[HSE06 ΔSCF on r2SCAN+rVV10 geometries] bare monoclinic HfO2(-111), surface Hf atom (bonded to 5 O, and to O of the adsorbate; 1.0 Å below the adsorbate-free surface's top heavy atom) beside intact adsorbed acetone, coverage 0.76 per nm² (remark: its lab check passed, but had no case like this; its calibration, in a metal, may not carry over; a bond of the surface opens; less sure for a transition metal in a compound): Hf 4f7/2 binding energy (referenced to the vacuum level of the adsorbate-free surface, calibrated to one measured line) = 21.27 eV